Relaxed structures from a DFT study of B on Al's site at the Al core of the 30° Shockley partial in AlAs (F-43m)

They can include metastable forms and reference structures, such as a clean host or a free molecule. Learned potentials proposed many of the starting structures, and made any amorphous part.

The defect in the dipole's cell (Al287As288B), relaxed in r2SCAN:
576
Lattice="21.4726 -19.6914 0.9582 20.3661 19.6914 -0.876 0 0 16.0645" pbc="T T T"
As 12.506 9.421 -0.377
Al 14.847 10.229 -0.254
Al 28.774 10.235 -0.312
As 17.217 6.138 -0.206
As 24.188 6.127 -0.176
Al 19.543 6.949 -0.173
Al 26.501 6.943 -0.231
As 19.514 9.407 -0.186
As 26.469 9.401 -0.234
Al 21.835 10.222 -0.182
As 14.876 12.693 -0.228
Al 17.209 13.51 -0.153
Al 24.149 13.499 -0.176
Al 24.258 3.669 -0.12
As 21.835 12.682 -0.146
As 17.276 15.97 -0.064
As 24.17 15.96 -0.099
Al 15.238 0.415 0.037
Al 22.068 0.389 0.027
Al 19.608 16.808 -0.041
As 12.992 -0.46 0.126
Al 26.885 -2.896 0.221
Al 13.015 -2.924 0.281
As 29.341 -6.951 0.382
As 31.692 -3.596 0.37
Al 10.745 -6.308 0.466
Al 31.67 -6.08 0.473
As 10.778 -3.896 0.472
As 8.402 -7.013 0.594
Al 6.102 -2.896 0.712
Al 34.047 -2.815 0.825
As 6.148 -0.422 0.851
Al 3.909 0.452 0.958
As 41.28 -0.42 1.065
Al 38.98 0.415 1.128
As 34.215 -0.369 1.221
As 4.233 2.897 1.205
Al 6.593 3.694 1.271
As 6.648 6.153 1.373
Al 34.553 3.755 1.475
As 34.601 6.205 1.51
As 32.244 3.024 1.634
Al 8.995 6.939 1.553
Al 11.339 10.268 1.61
As 11.438 2.822 1.665
As 13.704 6.14 1.708
Al 29.959 7.006 1.657
As 29.947 9.454 1.676
As 9.596 -0.612 1.758
Al 13.763 3.681 1.783
Al 27.724 3.677 1.827
As 20.708 6.129 1.842
As 27.666 6.14 1.769
Al 23.027 6.944 1.832
Al 16.039 6.953 1.79
As 16.019 9.413 1.767
As 22.994 9.403 1.823
Al 18.35 10.227 1.82
Al 25.31 10.217 1.783
As 25.3 12.675 1.815
As 30.081 -0.43 1.919
As 25.42 2.849 1.892
As 18.46 2.852 1.89
Al 20.778 3.671 1.902
As 18.365 12.688 1.857
Al 20.688 13.51 1.873
Al 23.059 16.808 1.936
As 23.254 -0.439 2.034
Al 25.559 0.39 2.002
As 20.741 15.971 1.959
As 23.35 -10.151 2.051
As 16.305 -0.418 2.1
Al 11.786 0.407 2.054
Al 18.613 0.397 2.05
As 18.761 -16.812 2.207
Al 21.074 -15.983 2.167
As 21.142 -13.524 2.246
Al 23.434 -12.641 2.202
Al 21.161 -6.229 2.217
As 21.094 -3.753 2.157
Al 16.439 -2.875 2.209
Al 23.394 -2.896 2.177
Al 16.545 -12.681 2.302
As 16.594 -10.228 2.31
Al 18.928 -9.416 2.25
Al 25.74 -9.424 2.273
As 18.824 -6.966 2.268
As 25.808 -6.971 2.295
As 14.14 -3.707 2.308
As 28.092 -3.693 2.269
Al 30.417 -2.832 2.305
Al 32.214 0.67 2.3
Al 14.184 -6.167 2.35
Al 28.136 -6.149 2.364
Al 9.564 -3.014 2.398
As 30.486 -10.275 2.468
Al 11.905 -9.453 2.464
As 11.883 -7.003 2.497
As 32.837 -6.945 2.513
Al 7.241 -6.204 2.614
Al 35.182 -6.157 2.727
As 7.253 -3.751 2.671
Al 7.499 0.422 2.738
As 35.24 -3.696 2.814
Al 37.594 -2.884 2.91
As 2.842 -0.417 2.974
Al 0.551 0.426 3.032
As 37.82 -0.429 3.113
Al 35.518 0.375 3.214
As 7.815 2.832 3.265
As 35.667 2.858 3.444
Al 33.442 6.998 3.538
Al 10.185 3.596 3.606
As 10.176 6.08 3.592
As 12.506 9.418 3.642
Al 31.147 3.825 3.674
As 31.111 6.26 3.661
Al 12.507 6.942 3.694
Al 28.785 10.245 3.699
As 14.943 2.856 3.831
As 28.891 2.859 3.824
As 17.212 6.129 3.812
As 24.194 6.131 3.837
Al 19.539 6.946 3.844
Al 26.506 6.955 3.781
As 19.515 9.406 3.83
As 26.476 9.414 3.78
Al 14.843 10.234 3.764
Al 21.838 10.225 3.835
As 14.867 12.699 3.79
Al 24.164 13.511 3.84
As 21.949 2.848 3.917
Al 17.278 3.67 3.88
Al 24.258 3.672 3.892
As 21.847 12.688 3.87
Al 17.201 13.511 3.867
As 24.218 15.978 3.915
As 19.802 -0.447 4.044
As 26.689 -0.424 4.045
Al 22.095 0.391 4.031
Al 28.994 0.381 3.964
As 17.259 15.971 3.961
Al 19.589 16.806 3.979
Al 15.084 0.408 4.075
As 22.221 -16.802 4.17
Al 17.602 -15.993 4.231
Al 24.539 -15.943 4.162
As 24.6 -13.469 4.229
Al 22.313 -9.421 4.209
As 17.611 -3.702 4.21
As 24.575 -3.699 4.212
Al 19.927 -2.909 4.161
Al 26.897 -2.871 4.246
As 12.746 -0.427 4.191
As 17.671 -13.528 4.3
Al 19.984 -12.705 4.262
Al 26.943 -12.692 4.32
As 20.003 -10.245 4.292
As 26.941 -10.23 4.309
Al 15.411 -9.431 4.335
As 15.36 -6.977 4.34
As 22.307 -6.968 4.268
Al 17.666 -6.156 4.278
Al 24.63 -6.155 4.289
Al 12.958 -2.883 4.302
As 13.096 -10.251 4.434
Al 29.294 -9.421 4.435
As 29.338 -6.947 4.396
As 31.703 -3.59 4.38
Al 10.691 -6.148 4.489
Al 31.67 -6.078 4.486
As 10.646 -3.656 4.502
As 8.396 -6.991 4.609
Al 6.172 -2.89 4.724
Al 34.083 -2.85 4.828
As 6.43 -0.421 4.818
Al 4.089 0.434 4.939
Al 32.283 0.668 4.89
As 41.215 -0.42 5.094
Al 38.918 0.414 5.165
As 4.252 2.899 5.2
As 34.423 -0.443 5.258
Al 6.605 3.69 5.267
As 6.648 6.155 5.37
Al 34.57 3.754 5.477
As 34.597 6.203 5.53
Al 8.991 6.943 5.559
Al 11.328 10.269 5.62
As 11.392 2.792 5.706
As 32.282 2.999 5.654
As 13.69 6.121 5.73
Al 29.955 7.017 5.686
As 29.948 9.462 5.694
Al 13.738 3.656 5.809
Al 27.717 3.686 5.816
As 27.663 6.148 5.782
Al 16.029 6.942 5.806
Al 23.029 6.943 5.846
As 16.014 9.405 5.782
As 22.995 9.401 5.839
Al 18.346 10.223 5.835
Al 25.311 10.213 5.8
As 25.296 12.67 5.836
As 18.467 2.849 5.901
As 25.415 2.858 5.906
Al 20.783 3.67 5.916
As 20.711 6.128 5.857
As 18.366 12.685 5.869
Al 20.69 13.51 5.885
Al 23.065 16.818 5.937
As 30.278 -0.363 5.961
Al 18.63 0.393 6.029
Al 25.53 0.4 6.034
As 20.747 15.973 5.965
As 16.327 -0.425 6.052
As 23.233 -0.428 6.065
As 18.745 -16.815 6.226
Al 21.061 -15.981 6.187
As 21.08 -3.699 6.201
Al 16.443 -2.88 6.207
Al 23.395 -2.88 6.201
As 21.138 -13.521 6.263
Al 16.536 -12.688 6.324
Al 23.455 -12.684 6.262
As 23.477 -10.226 6.258
Al 18.851 -9.419 6.305
Al 25.807 -9.422 6.333
As 18.823 -6.964 6.291
As 25.818 -6.959 6.311
Al 14.19 -6.174 6.349
Al 21.139 -6.154 6.271
As 14.144 -3.716 6.284
As 28.123 -3.667 6.283
Al 30.451 -2.794 6.318
Al 11.655 0.393 6.273
As 16.54 -10.232 6.353
Al 11.91 -9.457 6.443
As 11.887 -7.009 6.443
Al 28.147 -6.131 6.381
As 30.471 -10.272 6.471
As 32.832 -6.944 6.529
Al 7.237 -6.215 6.642
Al 9.536 -3.009 6.635
As 7.23 -3.766 6.724
Al 35.176 -6.158 6.754
As 35.225 -3.696 6.857
Al 37.578 -2.879 6.938
As 2.874 -0.402 6.919
Al 0.572 0.425 7.002
Al 7.364 0.45 6.96
As 37.769 -0.42 7.174
As 9.537 -0.601 7.257
Al 35.467 0.434 7.304
As 7.77 2.872 7.301
As 35.665 2.893 7.474
Al 10.158 3.616 7.635
As 10.161 6.096 7.609
Al 33.431 7.004 7.555
Al 31.124 3.76 7.667
As 31.115 6.212 7.669
Al 12.498 6.946 7.71
As 12.494 9.421 7.656
Al 28.781 10.235 7.72
As 14.966 2.857 7.843
As 28.856 2.885 7.831
As 17.218 6.135 7.826
Al 26.504 6.946 7.801
As 19.514 9.407 7.846
As 26.474 9.404 7.798
Al 14.839 10.228 7.778
As 14.873 12.692 7.804
Al 29.03 0.434 7.914
As 21.948 2.853 7.938
Al 17.29 3.678 7.892
Al 24.26 3.673 7.913
As 24.19 6.131 7.856
Al 19.543 6.948 7.859
Al 21.836 10.222 7.851
As 21.835 12.682 7.886
Al 17.207 13.509 7.879
Al 24.149 13.501 7.856
As 24.17 15.962 7.932
As 26.729 -0.412 8.032
As 17.275 15.969 7.969
Al 19.608 16.807 7.991
As 19.762 -0.422 8.077
Al 15.24 0.414 8.069
Al 22.071 0.396 8.059
As 22.226 -16.806 8.178
Al 24.553 -15.968 8.182
As 17.592 -3.691 8.232
As 24.586 -3.691 8.226
Al 19.904 -2.876 8.196
As 12.994 -0.461 8.158
Al 17.607 -15.988 8.255
As 17.672 -13.525 8.32
As 24.618 -13.507 8.271
Al 19.985 -12.704 8.281
Al 26.955 -12.709 8.338
As 20.009 -10.243 8.307
Al 22.326 -9.424 8.304
As 22.314 -6.967 8.283
Al 17.653 -6.149 8.297
Al 24.636 -6.148 8.305
Al 13.019 -2.925 8.313
Al 26.909 -2.861 8.255
As 26.978 -10.243 8.359
Al 15.371 -9.425 8.37
As 15.341 -6.967 8.362
As 29.337 -6.95 8.414
As 31.691 -3.597 8.402
As 13.056 -10.231 8.459
Al 29.314 -9.426 8.465
Al 10.748 -6.309 8.498
Al 31.667 -6.081 8.505
As 10.78 -3.896 8.503
As 8.405 -7.012 8.626
Al 6.101 -2.892 8.744
Al 34.046 -2.819 8.859
As 6.145 -0.416 8.884
Al 3.907 0.463 8.993
As 41.281 -0.42 9.097
Al 38.979 0.411 9.162
As 4.224 2.912 9.247
As 34.213 -0.375 9.258
Al 6.587 3.699 9.306
As 6.638 6.16 9.41
Al 34.547 3.749 9.509
As 34.589 6.199 9.545
Al 8.987 6.942 9.588
Al 11.327 10.267 9.645
As 11.437 2.822 9.695
As 32.239 3.021 9.668
As 13.703 6.14 9.739
Al 29.962 7.008 9.692
As 29.952 9.455 9.713
As 9.595 -0.612 9.789
Al 13.762 3.681 9.814
As 27.668 6.144 9.803
Al 16.038 6.951 9.82
As 16.017 9.412 9.797
Al 25.312 10.217 9.814
As 25.3 12.676 9.846
As 18.461 2.852 9.925
As 25.423 2.857 9.926
Al 20.779 3.671 9.936
Al 27.727 3.682 9.861
As 20.709 6.129 9.875
Al 23.028 6.945 9.865
As 22.996 9.404 9.854
Al 18.348 10.227 9.851
As 18.364 12.688 9.888
Al 20.687 13.509 9.905
As 30.081 -0.429 9.951
Al 25.563 0.401 10.036
As 20.74 15.971 9.992
Al 23.059 16.808 9.968
As 16.306 -0.417 10.134
As 23.257 -0.424 10.07
Al 11.786 0.407 10.085
Al 18.614 0.396 10.09
As 18.76 -16.817 10.241
Al 21.072 -15.983 10.202
As 21.083 -3.697 10.213
Al 16.442 -2.874 10.244
Al 23.4 -2.878 10.215
As 21.142 -13.523 10.28
Al 16.531 -12.69 10.341
Al 23.46 -12.693 10.295
Al 18.85 -9.42 10.317
As 18.825 -6.964 10.3
As 25.81 -6.969 10.328
Al 21.141 -6.153 10.283
As 14.143 -3.708 10.342
As 28.098 -3.689 10.303
Al 30.421 -2.83 10.339
Al 32.214 0.669 10.336
As 16.539 -10.235 10.366
As 23.476 -10.235 10.353
Al 25.804 -9.429 10.365
Al 14.186 -6.168 10.386
Al 28.137 -6.146 10.398
Al 9.565 -3.014 10.429
As 30.467 -10.272 10.51
Al 11.912 -9.452 10.505
As 11.885 -7.003 10.531
As 32.834 -6.946 10.546
Al 7.242 -6.204 10.645
As 7.254 -3.751 10.7
Al 35.18 -6.159 10.761
As 35.239 -3.697 10.849
Al 7.499 0.422 10.769
Al 37.593 -2.885 10.943
As 2.842 -0.418 11.007
As 37.82 -0.43 11.148
Al 0.551 0.425 11.066
Al 35.518 0.375 11.248
As 7.815 2.832 11.296
As 35.667 2.858 11.478
Al 10.185 3.596 11.637
As 10.176 6.08 11.622
Al 33.443 6.998 11.577
Al 31.148 3.825 11.71
As 31.111 6.259 11.697
Al 12.507 6.942 11.725
As 12.505 9.418 11.672
Al 28.786 10.245 11.733
As 17.212 6.13 11.843
Al 26.506 6.956 11.815
As 26.476 9.414 11.813
Al 14.843 10.233 11.794
As 14.867 12.699 11.822
As 14.943 2.856 11.862
As 28.891 2.859 11.858
Al 17.278 3.671 11.913
Al 24.257 3.672 11.927
As 24.194 6.132 11.871
Al 19.539 6.946 11.876
As 19.515 9.406 11.861
Al 21.838 10.225 11.867
As 21.847 12.687 11.901
Al 17.201 13.51 11.899
Al 24.164 13.51 11.871
As 24.218 15.976 11.946
Al 28.993 0.381 11.996
As 21.949 2.85 11.952
As 17.258 15.971 11.994
Al 19.589 16.805 12.011
As 19.801 -0.443 12.092
As 26.689 -0.423 12.078
Al 15.084 0.408 12.108
Al 22.094 0.393 12.069
As 22.221 -16.803 12.205
Al 24.539 -15.946 12.227
As 17.611 -3.7 12.249
As 24.575 -3.699 12.245
Al 19.927 -2.905 12.228
As 12.746 -0.428 12.222
Al 17.602 -15.992 12.263
As 17.672 -13.528 12.334
As 24.6 -13.473 12.332
Al 19.985 -12.704 12.296
As 20.003 -10.244 12.322
As 22.308 -6.969 12.299
Al 17.668 -6.155 12.311
Al 24.631 -6.155 12.323
Al 12.958 -2.883 12.333
Al 26.897 -2.871 12.278
Al 26.943 -12.695 12.37
As 26.939 -10.233 12.413
Al 15.413 -9.429 12.404
Al 22.314 -9.421 12.394
As 15.361 -6.976 12.379
As 29.339 -6.948 12.431
As 31.705 -3.589 12.415
As 13.098 -10.25 12.484
Al 29.293 -9.422 12.499
Al 10.692 -6.149 12.523
Al 31.671 -6.078 12.52
As 10.646 -3.657 12.534
As 8.396 -6.992 12.641
Al 6.174 -2.895 12.755
As 6.435 -0.427 12.849
Al 34.084 -2.848 12.863
Al 32.284 0.668 12.925
Al 4.093 0.421 12.974
As 41.214 -0.421 13.126
Al 38.918 0.418 13.199
As 4.264 2.88 13.243
As 34.425 -0.439 13.294
Al 6.612 3.683 13.303
As 6.658 6.147 13.409
Al 34.576 3.759 13.511
As 34.609 6.209 13.566
Al 8.999 6.939 13.595
As 11.394 2.791 13.737
As 32.287 3.001 13.689
Al 29.954 7.015 13.721
As 29.945 9.46 13.73
Al 11.339 10.269 13.655
Al 13.739 3.655 13.841
As 13.692 6.121 13.76
As 27.662 6.144 13.816
Al 16.03 6.943 13.837
As 16.016 9.406 13.812
Al 25.309 10.212 13.832
As 18.465 2.853 13.936
As 25.412 2.85 13.939
Al 20.782 3.671 13.95
Al 27.714 3.681 13.85
As 20.71 6.128 13.89
Al 23.028 6.943 13.879
As 22.994 9.401 13.871
Al 18.347 10.223 13.866
As 18.366 12.684 13.9
As 25.295 12.669 13.868
Al 20.69 13.509 13.917
As 30.276 -0.364 13.994
As 20.746 15.971 13.997
Al 23.065 16.812 13.969
As 16.326 -0.424 14.086
As 23.229 -0.442 14.099
Al 18.627 0.397 14.069
Al 25.525 0.391 14.068
Al 21.064 -15.98 14.221
Al 16.44 -2.88 14.242
Al 23.388 -2.898 14.239
As 18.747 -16.81 14.259
As 21.139 -13.52 14.296
As 18.824 -6.965 14.324
As 25.819 -6.961 14.344
Al 21.161 -6.23 14.338
As 21.09 -3.754 14.256
As 14.141 -3.714 14.318
As 28.12 -3.671 14.316
Al 11.655 0.392 14.304
Al 16.55 -12.678 14.362
Al 23.43 -12.633 14.354
As 16.596 -10.225 14.409
Al 18.928 -9.414 14.371
Al 25.749 -9.415 14.425
Al 14.188 -6.172 14.384
Al 28.149 -6.134 14.415
Al 30.449 -2.795 14.352
As 30.487 -10.276 14.514
Al 11.906 -9.456 14.483
As 11.886 -7.008 14.477
As 23.355 -10.143 14.558
As 32.835 -6.944 14.562
Al 7.236 -6.217 14.674
Al 9.536 -3.01 14.667
Al 35.178 -6.156 14.786
As 7.231 -3.769 14.756
As 35.227 -3.695 14.89
Al 37.579 -2.877 14.97
As 2.872 -0.411 14.951
Al 0.572 0.422 15.033
Al 7.366 0.444 14.992
As 37.771 -0.418 15.206
As 9.538 -0.603 15.289
Al 35.475 0.447 15.335
As 7.778 2.864 15.334
As 35.684 2.91 15.506
As 10.17 6.091 15.641
Al 33.433 7.004 15.588
Al 10.164 3.613 15.668
Al 31.121 3.755 15.699
As 31.117 6.209 15.701
Al 12.505 6.946 15.742
Al 29.018 0.42 15.946
As 14.965 2.858 15.876
As 28.852 2.873 15.863
Al 17.288 3.682 15.925
As 21.946 2.847 15.97
As 19.762 -0.434 16.109
As 26.715 -0.439 16.065
As 22.229 -16.809 16.21
Al 24.557 -15.979 16.213
Al 19.909 -2.893 16.228
Al 17.629 -15.956 16.287
As 24.628 -13.52 16.303
Al 20.046 -12.637 16.313
As 20.274 -10.147 16.336
B 22.322 -9.422 16.332
As 22.315 -7.251 16.32
Al 17.654 -6.152 16.329
Al 24.595 -6.228 16.337
As 24.556 -3.752 16.258
As 17.591 -3.694 16.264
As 17.72 -13.48 16.352
Al 26.961 -12.713 16.371
As 26.99 -10.248 16.393
Al 15.386 -9.426 16.403
As 15.342 -6.968 16.395
As 13.066 -10.231 16.492
Al 29.323 -9.425 16.499
